First-principles data

rhombohedral CdInAsS in R3m, No. 160, cadmium monovacancy | DFT-HSE06 (remark: further charges may be stable) | (1−/2−) charge transition level above the VBM: 0.48 eV | (1−/2−) charge transition level below the CBM: 0.44 eV